* isolated slab with 5 metal-atom layers built from bulk P21/c Hf₀.₅Zr₀.₅O₂ in the (101) orientation, alternating Hf and Zr planes, bare surfaces: one-shot HSE06 on r2SCAN+rVV10 orbitals and geometries (remark: not checked against measurements; the k-mesh can miss a band edge) IE (higher-E_vac face) 8.06 eV, ionization potential (IP) at the face with the lower vacuum level 7.36 eV, electron affinity of the surface with the higher vacuum level 2.42 eV, EA (lower-vacuum-level face) 1.72 eV, calculated energy gap (counting any surface states) 5.64 eV